compound & case & functional & remark & log10 of the net rate per site in s⁻¹ at 250 °C, for this reaction in the absence of competing ones & log10 of the net rate per site in s⁻¹ at 400 °C, for this reaction in the absence of competing ones & log10 of the net rate per site in s⁻¹ at 550 °C, for this reaction in the absence of competing ones \\
\hline
F-terminated amorphous HfO2 (6.7 F nm⁻²) & reaction [C2H6N]* + MoO2Cl2 → Cl* + [C2H6N]MoO2Cl at a full inhibitor layer of (dimethylamino)trimethylsilane (bound by SiMe3(NMe2) + F* → C2H6N* + SiC3H9F; 2.5 per nm²), less one molecule per cell,, cell footprint 1.19 nm², gas pressure set to 10 Pa & transition-state theory on rev-vdW-DF2//r2SCAN+rVV10 & not checked against measurements; one patch of a glass that a learned potential made; other bonds change too; the slab has a lower form; with estimated vibrations & -11.9 & -9.5 & -7.9 \\